{"compound": "strontium silver copper oxide Sr₂AgCuO₄", "space_group": "P4/mmm, tetragonal", "system": "(100) facet, top layer a half-occupied layer of SrAg, then 2 O", "method": "r2SCAN", "direction-averaged surface stress (tensile positive) [N/m]": -0.2}
{"compound": "Ca₂ZnSbN", "space_group": "P4/mmm, tetragonal", "system": "(001) facet, top layer a half-occupied layer of ZnSb, then Ca₂N", "method": "r2SCAN", "direction-averaged surface stress (tensile positive) [N/m]": 0.6}
{"compound": "BaBiO(BO₃)", "space_group": "Pnma, orthorhombic", "system": "(001) facet, top layer Ba, then 2 O", "method": "r2SCAN", "direction-averaged surface stress (tensile positive) [N/m]": 0.2}
{"compound": "intermetallic TbNiGa", "space_group": "Pnma, orthorhombic", "system": "(001) facet, top layer Tb, then Ni", "method": "r2SCAN", "direction-averaged surface stress (tensile positive) [N/m]": 2.0}
{"compound": "strontium zirconium selenide SrZr₄Se₈", "space_group": "R3̄m, rhombohedral", "system": "(0001) facet, top layer a half-occupied layer of Sr, then 4 Se", "method": "r²SCAN+rVV10", "direction-averaged surface stress (tensile positive) [N/m]": -0.1}
{"compound": "silver palladium fluoride Ag₃PdF₈", "space_group": "R3̄m, rhombohedral", "system": "(011̄2) facet, top layer a half-occupied layer of Ag, then F", "method": "r2SCAN", "direction-averaged surface stress (tensile positive) [N/m]": 0.3}
{"compound": "ThAs2", "space_group": "P4/nmm", "system": "(001) surface, ending in As over Th", "method": "r2SCAN", "direction-averaged surface stress (tensile positive) [N/m]": 2.4}
{"compound": "Ba(OH)₂·H₂O", "space_group": "Pmc2₁, orthorhombic", "system": "(110) facet, top layer O (out of OH), then H (out of OH) and BaH", "method": "r²SCAN+rVV10", "direction-averaged surface stress (tensile positive) [N/m]": 0.6}
{"compound": "intermetallic CaIn₃Bi₄", "space_group": "C2/m, monoclinic", "system": "(100) facet, top layer a half-occupied layer of Bi, then CaIn₃", "method": "r²SCAN+rVV10", "direction-averaged surface stress (tensile positive) [N/m]": 0.9}
{"compound": "Ca2FeReO6", "space_group": "P21/c", "system": "(10-1) surface, ending in half a plane of O over half a plane of O, O, Ca2FeRe, O, 2 O, 2 O and O", "method": "r2SCAN", "direction-averaged surface stress (tensile positive) [N/m]": 0.5}
{"compound": "PNF₂", "space_group": "Cmc2₁, orthorhombic", "system": "(110) facet, top layer F, then F and P", "method": "r²SCAN+rVV10", "direction-averaged surface stress (tensile positive) [N/m]": 0.1}
{"compound": "intermetallic Y₅Tl₃", "space_group": "P6₃/mcm, hexagonal", "system": "(0001) facet, top layer a half-occupied layer of Y, then Y₃Tl₃", "method": "r2SCAN", "direction-averaged surface stress (tensile positive) [N/m]": 0.2}
{"compound": "intermetallic Sr₈Al₇", "space_group": "P2₁3, cubic", "system": "(110) facet, top layer Sr (out of SrAl), then Sr, Al (out of SrAl) and Sr", "method": "r2SCAN", "direction-averaged surface stress (tensile positive) [N/m]": 0.2}
{"compound": "Cs2GeSe4", "space_group": "C2/m", "system": "(11-1) surface, ending in Cs over Se", "method": "r²SCAN+rVV10", "direction-averaged surface stress (tensile positive) [N/m]": 0.1}
{"compound": "intermetallic VWMo₂", "space_group": "Fm3̄m, cubic", "system": "(100) facet, top layer a half-occupied layer of Mo, then VW", "method": "r2SCAN", "direction-averaged surface stress (tensile positive) [N/m]": 1.7}
{"compound": "intermetallic Rh₂AuSn₄", "space_group": "R3̄m, rhombohedral", "system": "(0001) facet, top layer Sn, then Rh", "method": "r2SCAN", "direction-averaged surface stress (tensile positive) [N/m]": 1.1}
{"compound": "barium lanthanum indium selenide Ba₂LaInSe₄", "space_group": "P2/m, monoclinic", "system": "(101̄) facet, top layer a half-occupied layer of BaIn, then Se", "method": "r²SCAN+rVV10", "direction-averaged surface stress (tensile positive) [N/m]": 1.0}
{"compound": "antiperovskite Mn₃CuN", "space_group": "Pm3̄m, cubic", "system": "(110) facet, top layer a half-occupied layer of Mn, then MnCuN", "method": "r2SCAN", "direction-averaged surface stress (tensile positive) [N/m]": 1.4}
{"compound": "ordered Cd₀.₇₅Zn₀.₂₅O", "space_group": "Pmn2₁, orthorhombic", "system": "(110) facet, top layer Cd, then O and Cd", "method": "r2SCAN", "direction-averaged surface stress (tensile positive) [N/m]": -0.4}
{"compound": "intermetallic NiGa₅", "space_group": "I4/mcm, tetragonal", "system": "(101) facet, top layer a half-occupied layer of Ga, then Ga", "method": "r2SCAN", "direction-averaged surface stress (tensile positive) [N/m]": 1.7}
{"compound": "scandium indium selenide Sc₂InSe", "space_group": "P6₃/mmc, hexagonal", "system": "(101̄0) facet, top layer In (out of Sc₂In), then 2 Sc (out of Sc₂In) and 2 Se", "method": "r2SCAN", "direction-averaged surface stress (tensile positive) [N/m]": 0.4}
{"compound": "Ru6AlSi5", "space_group": "Immm", "system": "(001) surface, ending in Ru2Si2 over Ru2AlSi", "method": "r2SCAN", "direction-averaged surface stress (tensile positive) [N/m]": 4.5}
{"compound": "CaFeO2", "space_group": "P-421m", "system": "(110) surface, ending in half a plane of Fe over O", "method": "r²SCAN+U", "direction-averaged surface stress (tensile positive) [N/m]": -0.3}
{"compound": "intermetallic Sc₄Pt₃Zn", "space_group": "R3̄m, rhombohedral", "system": "(101̄1) facet, top layer a half-occupied layer of Zn, then Sc", "method": "r2SCAN", "direction-averaged surface stress (tensile positive) [N/m]": 1.1}